Calculated properties

1. underdense amorphous InGaZnO4 of density 4.75 g/cm³, Zn atom (bonded to 4 O; 3.51 Å from the defect) at interstitial H (charge -1; as H on metal; nearest metals In at 1.8 Å, Ga at 2.7 Å, Zn at 2.8 Å, Ga at 3.1 Å and In at 3.3 Å): LAK on r2SCAN geometries (remark: such values missed their lab check; a learned potential made the glass; usually not the lowest form at this charge; the sign means little, as η is near 1) quadrupole coupling C_Q of ⁶⁷Zn 30.7 MHz